hexagonal La2O2S [P-3m1], at 8 GPa
functional: LDA
direction-averaged hole mass m_h (harmonic mean): 1.507 mₑ

CdPb3F8 [Pm-3m, #221]
functional: GGA-PBEsol
direction-averaged hole mass m_h (harmonic mean): 2.321 mₑ
arithmetic mean of the Voigt and Reuss shear moduli: 25.12 GPa
modulus of elasticity (Hill average): 68.55 GPa
maximum phonon frequency at Γ (simulation cell): 342.7 cm⁻¹
PbF2–CdF2 mixing energy (Fm-3m endmembers as reference): 10.13 meV atom⁻¹
ν_VRH: 0.364

rutile-type silica
functional: r²SCAN
direction-averaged hole mass m_h (harmonic mean): 1.237 mₑ

chalcopyrite-type LiPN2, at 20 gigapascals
functional: revPBE
direction-averaged hole mass m_h (harmonic mean): 1.287 mₑ